Calculated properties

Q: What does ωB97M-V//ωB97X-D3(BJ) give for the gas-phase dissociative ionization e⁻ + MoO2Cl(OEt) → MoO2Cl + OEt⁺ (rearranged) + 2 e⁻ (remark: not checked against measurements)?
A: The reaction threshold energy from thermochemistry at 0 K is 10.34 eV.

Task: estimate the RPBE ΔSCF on r²SCAN+rVV10 geometries result for an N atom (bonded to 2 C and Zr, and to Ti of the surface; one of 3 alike) of intact adsorbed Zr(NMe2)4 on bare, unpassivated (100) TiN (surface concentration Γ = 0.86 nm⁻²) (remark: its lab check passed, but had no case like this; the hole is probably overscreened in this small cell).
Answer: N 1s binding energy (referenced to the Fermi level, calibrated to one measured line) 399.07 eV and N 1s CLS relative to the substrate component 1.85 eV

Q: What does transition-state theory on rev-vdW-DF2//r²SCAN+rVV10 give for the reaction O-H* + HfCl4 → O-HfCl3* + HCl at a full inhibitor layer of methanesulfonic acid (bound by MeSO3H + OH* → CH3SO3* + H2O; 3.4 per nm²), less one molecule per cell, on a-SiO2 slab with 4.1 surface OH per nm² (10 Pa gas pressure, 1.45 nm² cell) (remark: not checked against measurements; one patch of a glass that a learned potential made; the slab has a lower form; with estimated vibrations)?
A: The Arrhenius activation energy E_a with the adsorbed state as initial state, T = 250 °C is 0.78 eV, the base-10 logarithm of the unimolecular rate constant from the adsorbed state in s⁻¹ at 250 °C is 5.6, the log k_b (base 10, backward reaction, s⁻¹) at 250 °C is 11.3 and the log10 of the reaction probability at 250 °C is -3.7.

Q: What does transition-state theory on CCSD(T)//PBE0-D3(BJ) give for the gas-phase reaction Ir(allyl)(CO)2 + NH3 → Ir(NH2)(CO)2 + propene (remark: not checked against measurements; the saddle lies below the separated products; the barrier from the reactants' complex may be much higher)?
A: The decadic logarithm of the rate per molecule (s⁻¹) at T = 200 °C with 100 Pa of the co-reactant is -4.9, the decadic logarithm of the rate per molecule (s⁻¹) at T = 300 °C with 100 Pa of the co-reactant is -3.6 and the decadic logarithm of the rate per molecule (s⁻¹) at T = 400 °C with 100 Pa of the co-reactant is -2.7.

Q: What does PBEsol at r²SCAN's lattice give for interstitial O next to interstitial O in InGaZnO4 (P2/m) (Ga and Zn ordered in rows, charge -2, C1 symmetry, local vibrational mode: the highest of 2, mainly a stretch of O-O) (remark: its lab check passed, but had no case like this; the structure may be metastable in r2SCAN; may depend on the cell's size and k-points)?
A: The vibrational frequency in the harmonic approximation is 887 1/cm.

Q: What does HSE06 hybrid DFT give for vanadium on the Ti site in anatase (titanium dioxide) (lowest-energy configuration for each charge state) (remark: an unsure charge correction; the supercell may bias an open shell's anisotropy; not checked against measurements)?
A: The CTL (0/-1) referenced to the valence band edge, cell volume changed hydrostatically by +1.5% is 2.957 eV, the (0/-1) charge transition level above the VBM at +2% biaxial strain in the (001) plane is 2.820 eV and the ε(0/-1) − E_VBM for the lowest-energy orientation under [100] uniaxial stress at +1% strain is 2.965 eV.

Task: estimate the HSE06 on r²SCAN+rVV10 geometries result for Sn-doped m-ZrO2 (P21/c), 37.5 cat% Sn (no applied stress, one SQS realization with cell contents Zr20Sn12O64) (remark: not checked against measurements; the monoclinic phase is strongly distorted).
Answer: computed bandgap (counting any defect levels) 4.91 eV

Task: estimate the RPBE//rev-vdW-DF2 result for CO on C-precovered Ir(111) (3.9 C/nm²) (supercell area of 1.03 nm²) (remark: the same calculation in rev-vdW-DF2 missed its lab check on clean surfaces; the search may have missed a lower arrangement of the layer).
Answer: chemisorption or physisorption energy (negative if bound) -1.60 eV and ΔE_ads relative to the clean surface (positive = weaker adsorption) 0.20 eV

Task: estimate the transition-state theory on r²SCAN+rVV10 result for the reaction Mo(NtBu)2(NMe2)2 → Mo(NtBu)(NMe2)2* + NtBu* (Mo(NtBu)2(NMe2)2 = bis(tert-butylimido)bis(dimethylamido)molybdenum) at a full inhibitor layer of acetylacetone (enol) (bound by Hacac → C5H7O2* + ½ H2; 3.3 per nm²), less one molecule per cell, on Mo(110) (clean surface) (10 Pa gas pressure, 1.54 nm² cell) (remark: not checked against measurements; from a constrained structure, not a true saddle; its electronic state is in doubt; the final products' energy is unknown; with estimated vibrations).
Answer: log10 of the net turnover frequency in s⁻¹ at 150 °C, neglecting competing reactions -49.1, log10 of the net turnover frequency in s⁻¹ at 250 °C, neglecting competing reactions -40.9 and log10 of the net turnover frequency in s⁻¹ at 350 °C, neglecting competing reactions -35.3

Q: What does transition-state theory on rev-vdW-DF2//r²SCAN+rVV10 (no better than guessing on published processes) give for the initial uptake of MoO2Cl2 after the inhibitor (dimethylamino)trimethylsilane (100 Pa; a layer with a one-molecule gap in each cell wherever it stays) on bare Mo(110) versus 4H-SiC(0001), with one H on each top Si atom (precursor at 10 Pa) (remark: this method missed its lab check on sticking probabilities; first steps on ideal surfaces, not a film's selectivity; this approach missed its lab check on selectivity; uptake on Mo(110) may be too high)?
A: The log10 of the uptake rate on Mo(110) over that on H-terminated SiC (250 °C) is 13.7.

Task: estimate the DFT-LDA result for wurtzite Ga0.75Sc0.25N with Lu on 8.33% of the cation sites (stress-free, one quasi-random Ga32Sc12Lu4N48 cell, single domain) (remark: the same calculation in r2SCAN+rVV10 missed its lab check).
Answer: d33 15.8 pm/V, d31 -6.0 pm/V, d15 -3.7 pm/V and film piezoelectric modulus d33,f under substrate clamping, along c 8.92 pm/V

Task: estimate the DFT (PBEsol) result for Si segregated at the Σ3 (111)[1-10] symmetric tilt grain boundary in fcc Rh (solute coverage of one atom per 0.75 nm²) (remark: only its sign in r2SCAN was checked against measurements).
Answer: Rice-Wang embrittlement energy per solute atom, signed negative for embrittlers and positive for cohesion enhancers, solute at its lowest-energy site on either fracture surface -0.51 eV

Task: estimate the transition-state theory with Eckart tunneling on PW6B95-D3(BJ)//ωB97X-D3(BJ) result for the gas-phase reaction WF6 + Si(OH)2(OSiH3)2 → W(OSi(OH)(OSiH3)2)F5 + HF (second reactant: a molecular model of a geminal silanol; surface modeled: silica) (remark: not checked against measurements).
Answer: common logarithm of the high-pressure limiting rate coefficient in cm³ molecule⁻¹ s⁻¹ at 100 °C -23.2, common logarithm of the high-pressure limiting rate coefficient in cm³ molecule⁻¹ s⁻¹ at 200 °C -21.7, common logarithm of the high-pressure limiting rate coefficient in cm³ molecule⁻¹ s⁻¹ at 300 °C -20.7 and common logarithm of the high-pressure limiting rate coefficient in cm³ molecule⁻¹ s⁻¹ at 400 °C -20.0

Q: What does r²SCAN+rVV10 give for the reaction Cd* + 2 F* + Al(CH3)3(g) → Cd vacancy + CdF(CH3)(g) + AlF(CH3)2(g) at a top Cd atom (originally bonded to 7 F) on (111) facet of CdF2 (1.50 nm² supercell) (remark: this method missed its lab check on which materials etch)?
A: The overall reaction energy, normalized per atom removed is 3.08 eV.

Q: What does r²SCAN+rVV10 give for an inhibitor layer of 1-hexyne (bound by BuCCH → C6H9* + ½ H2) on Ru(0001) (clean surface) (surface cell area 1.57 nm²) (remark: this method missed its lab check on layers' densities and losses)?
A: The incremental reaction energy per molecule from 4.4 to 5.1 molecules per nm² is -1.90 eV, the incremental reaction energy per molecule from 5.1 to 5.7 molecules per nm² is -2.16 eV, the incremental reaction energy per molecule from 5.7 to 6.3 molecules per nm² is -1.92 eV and the incremental reaction energy per molecule from 6.3 to 7 molecules per nm² is 1.43 eV.

Q: What does LAK ΔSCF on r²SCAN geometries give for an O atom (neighbours In at 2.11 Å (which has 5 O), In at 2.13 Å (6 O), In at 2.16 Å (6 O), In at 2.44 Å (5 O)) in amorphous In2O3 (defect-free, quenched sample 4) (remark: not checked against measurements; a learned potential made the glass)?
A: The O 1s XPS binding energy shift vs. the mean over O atoms in the defect-free film is 0.02 eV.